DFT results

- clean low-quartz SiO2(0001) terminated by siloxane bridges, band of the Si-N stretch of N bonded to two C and Si (mixed with the symmetric N-C stretch of CH3 bonded to N; motion of the slab's own bonds; one mode per cell) at the reacting site after the step SiMe3(NMe2) → SiMe3* + NMe2*, in-plane cell area of 1.4 nm²: DFT-PBEsol (remark: not checked against measurements; the product may have lower forms; less sure, as it couples to atoms that were held; rough, from few k-points) IR intensity per cell summed over both in-plane directions 30 km/mol